Computed values

r2SCAN meta-GGA predicts that a (010)-oriented surface of Cu2Ni [Immm] (10.6 Å film) has a specific surface energy of 2.09 J m-2.
DFT (PBEsol) predicts that the (10-10) surface of wurtzite GaAs [P63mc] (13.9 Å film) has a specific surface energy of 0.59 J m-2. In the lab, GaAs (zinc-blende, F-43m) shows a surface energy of 0.86 J/m² ((110) face).
r2SCAN meta-GGA predicts that a (11-20)-oriented surface of Ga4CaBaP4 [P-3m1] (5.9 Å film) (remark: doubtful: it includes the strain energy of another functional's geometry) has a specific surface energy of 0.88 J m-2.
MACE-MPA-0 (machine-learned potential) gives a (001)-oriented surface of cubic NbC (6.7 Å film) a specific surface energy of 1.67 J m-2. In the lab, NbC (Fm-3m) shows a mean surface energy of 2.35 J/m².
DFT (PBE) predicts that the (100) surface of NbAs2 [C2/m] (16.3 Å film) (remark: doubtful: it includes the strain energy of another functional's geometry) has a specific surface energy of 1.40 J m-2.
DFT (PBE) gives the (10-10) surface of TlBiTe2 [R-3m] (6.6 Å film) a specific surface energy of 0.32 J m-2.
DFT (PBE) gives a (0001)-oriented surface of low quartz (SiO2) (5.5 Å film) a specific surface energy of 2.21 J m-2. In the lab, SiO2 (quartz, P3121) shows a mean surface energy of 0.78 J/m² (powder).
DFT (PBEsol) predicts that a (001)-oriented surface of AlSc2N3 [I4/mmm] (6.5 Å film) has a specific surface energy of 1.07 J m-2.